{"formula": "hydrogenated amorphous silicon nitride (a-SiN:H, 20 at.% H, Si₄₄N₆₂H₂₆ supercell)", "case": "reaction Si-H + HBr → Si-Br + H2 of one molecule with one Si-H bond, minimum over the sampled bonds of this type", "xc": "r²SCAN on r²SCAN+rVV10 geometries", "remark": "the same calculation in r2SCAN+rVV10 missed its lab check on reaction energies; the glass is a bond-switching model", "reaction energy (from the free gas and the empty glass, with the by-product removed to the gas, negative if favourable) [eV]": -0.95}
{"formula": "the reaction SiHN(CH3)2* → SiN(CH3)2* + H* on Co/Si-terminated CoSi(100)", "xc": "RPBE//rev-vdW-DF2", "remark": "the top lies below the separated reactants or products", "activation barrier from the adsorbed reactant [eV]": 0.03}
{"formula": "bare a-InGaZnO₄", "case": "Ti atom (in C6H18N3Ti; bonded to 3 N, and to O of the surface) of reacted Ti(NMe2)4 (split into C6H18N3Ti (on O and Zn) and C2H6N (on Ga)), θ = 0.86 nm⁻²", "xc": "HSE06 ΔSCF on r²SCAN+rVV10 geometries", "remark": "its lab check passed, but had no case like this; one small patch, and a learned potential made the glass; its calibration, in a metal, may not carry over; other products may be lower; less sure, as electrons probably drifted into a level that the hole pulls down; less sure for a transition metal in a compound", "core-level Ti 2p3/2 binding energy (from the vacuum level of the adsorbate-free surface, calibrated to one measured line) [eV]": 462.81}
{"formula": "polar orthorhombic Pca2₁ HfO₂ with an O vacancy at the 180° domain wall on (010)", "case": "tetragonal mode preserved across the wall, polar layers in registry, charge state +2, defect at (0.25, 0.75, 0.25) in the nonpolar parent cell, 3-fold coordinated O site, one defect per 53 Å² of wall", "xc": "LDA on r²SCAN+rVV10 geometries", "remark": "not checked against measurements; the wall slides freely from some places; the wall is held partway through a step, so it depends on the defects' spacing; uncorrected for its images' field, which can attract the wall", "binding energy to the wall (positive if they attract) [eV]": 0.596}
{"formula": "wurtzite-structure ZnO with 16.7% of its cation sites occupied by Mg", "case": "(0001) film, 0% biaxial strain, one Zn₄₀Mg₈O₄₈ SQS", "xc": "r²SCAN+rVV10", "remark": "not checked against measurements", "electromechanical coupling kt² [%]": 10.3}
{"formula": "process Ru(O)H₂(g) + e⁻ → Ru(O)H(g) + H⁺(g) + 2e⁻", "xc": "ωB97M-V//ωB97X-D3(BJ)", "remark": "not checked against measurements", "thermochemical threshold energy at 0 K [eV]": 16.20}
{"formula": "single Cu adatom on W(110) with In in a quarter of its top layer", "xc": "r²SCAN+rVV10", "remark": "the added element's arrangement is assumed", "distance to the nearest W atom (at the easiest hop's saddle) [Å]": 2.37, "height above the clean surface's outermost atom (at the easiest hop's saddle) [Å]": 1.56, "Bader charge (at the easiest hop's saddle) [e]": -0.11, "magnitude of its Hirshfeld spin moment (at the easiest hop's saddle) [μB]": 0.00}
{"formula": "the aqueous cleavage of the Hf-O bond of Hf(OH)3-OAl(OH)2(H2O) (a cluster model of doped or mixed HfO2) by HF2⁻", "case": "3 further explicit waters, etchant at 1 mol/L, an alternative to the lowest path found, a path on which the metal first binds the new group", "xc": "ωB97M-V/SMD//B3LYP-D4", "remark": "this method missed its lab check; the metal has fewer neighbors than in many solids, so may react far more easily than its film; the metal may hold too few waters; ωB97M-V's barriers on metals are below measured ones; forms with a further bridge, which can be much lower, were left out", "Gibbs energy barrier at 25 °C (largest rise from the reactants or any minimum reached first) [kJ/mol]": 68.1}